DFT results

At the transition-state theory on optB88-vdW//r²SCAN+rVV10 level, the reaction Ru(tmm)(CO)3 → Ru(tmm)(CO)2* + CO* (Ru(tmm)(CO)3 = tricarbonyl(trimethylenemethane)ruthenium) at a full inhibitor layer of 1-hexyne (bound by BuCCH → C6H9* + ½ H2; 6.1 per nm²) on clean copper (111) surface (at a gas pressure of 10 Pa, in a 1.48 nm² simulation cell) (remark: not checked against measurements; a surface atom is drawn up, over an unknown barrier; from a constrained structure, not a true saddle; its electronic state is in doubt; the final products' energy is unknown; with estimated vibrations) shows a log10 of the net rate per site in s⁻¹, ignoring competing reactions (150 °C) of -35.9, a log10 of the net rate per site in s⁻¹, ignoring competing reactions (250 °C) of -29.3 and a log10 of the net rate per site in s⁻¹, ignoring competing reactions (350 °C) of -24.7.
According to transition-state theory on rev-vdW-DF2//r²SCAN+rVV10, the reaction O-H* + HfCl4 → O-HfCl3* + HCl at a full inhibitor layer of bis(dimethylamino)dimethylsilane (bound by SiMe2(NMe2)2 + H* → SiC4H12N* + C2H7N; 2.1 per nm²) on amorphous SiO2 with 4.1 OH per nm² (1.45 nm² cell, gas at 10 Pa) (remark: not checked against measurements; from a constrained structure, not a true saddle; one patch of a glass that a learned potential made; the slab has a lower form; the top may be a constrained point on the way into the layer; with estimated vibrations) has a log10 of the net rate per site in s⁻¹, ignoring competing reactions (350 °C) of 1.8.
At the transition-state theory on r²SCAN+rVV10 level, the reaction TaCl5 → TaCl4* + Cl* at a full inhibitor layer of aniline (bound by aniline → C6H6N* + ½ H2; 2.7 per nm²), less one molecule per cell, on clean tungsten (110) surface (at a gas pressure of 10 Pa, in a 1.48 nm² simulation cell) (remark: not checked against measurements; the product can fall back, so it assumes a further step that takes 1 s; with estimated vibrations) shows a log10 of the net rate per site in s⁻¹, ignoring competing reactions (250 °C) of -4.0, a log10 of the net rate per site in s⁻¹, ignoring competing reactions (400 °C) of -3.1 and a log10 of the net rate per site in s⁻¹, ignoring competing reactions (550 °C) of -2.5.
At the transition-state theory on r²SCAN+rVV10 level, the reaction Ru(cymene)(chd·H)* + H2 → RuH(cymene)(chd·H)* + H* (with that H on an atom that held the fragment) on amorphous HfO2 with an OH density of 6.7 nm⁻² and an adsorbed O-Ru(cymene)(chd·H)* left by O-H* + Ru(cymene)(chd) (at a gas pressure of 10 Pa, in a 1.19 nm² simulation cell) (remark: not checked against measurements; a by-product's leaving isn't counted; a lower path may exist; a product has no bond to the surface, and might desorb; one patch of a glass that a learned potential made; other bonds change too; with estimated vibrations) shows a log10 of the net rate per site in s⁻¹, ignoring competing reactions (150 °C) of -13.5, a log10 of the net rate per site in s⁻¹, ignoring competing reactions (250 °C) of -10.1, a log10 of the net rate per site in s⁻¹, ignoring competing reactions (350 °C) of -7.9 and a log10 of the net rate per site in s⁻¹, ignoring competing reactions (450 °C) of -6.6.
According to transition-state theory on r²SCAN+rVV10, the reaction C5H14NSi* → CH2* + C4H12NSi* at a full inhibitor layer of (dimethylamino)trimethylsilane (bound by SiMe3(NMe2) → SiC5H14N* + ½ H2; 1.9 per nm²) on bare Ru(0001) (1.57 nm² cell) (remark: this method missed its lab check on layers' densities and losses; a lower path may exist; faster ways of decomposing weren't searched; the product can fall back, so it assumes a further step that takes 1 s; the products may lie far above their lowest places; with estimated vibrations) has a log10 of the net rate per site in s⁻¹, ignoring competing reactions (150 °C) of 3.0, a log10 of the net rate per site in s⁻¹, ignoring competing reactions (250 °C) of 2.4, a log10 of the net rate per site in s⁻¹, ignoring competing reactions (350 °C) of 1.9 and a log10 of the net rate per site in s⁻¹, ignoring competing reactions (450 °C) of 1.5.
According to transition-state theory on rev-vdW-DF2//r²SCAN+rVV10, the reaction C2H5O* → C2H4O + H* at a full inhibitor layer of ethanol (bound by EtOH → C2H5O* + ½ H2; 6.7 per nm²) on clean (100) surface of TiN (1.78 nm² of surface per supercell) (remark: r2SCAN+rVV10 missed its lab check on layers' densities and losses; a structure isn't fully relaxed; an approximate top, which may be no true saddle; other bonds change too; the reference surface relaxed to a lower form; the saddle may be that of another motion; with estimated vibrations) has a log10 of the net rate per site in s⁻¹, ignoring competing reactions (150 °C) of -17.9, a log10 of the net rate per site in s⁻¹, ignoring competing reactions (250 °C) of -11.9, a log10 of the net rate per site in s⁻¹, ignoring competing reactions (350 °C) of -7.8 and a log10 of the net rate per site in s⁻¹, ignoring competing reactions (450 °C) of -4.9.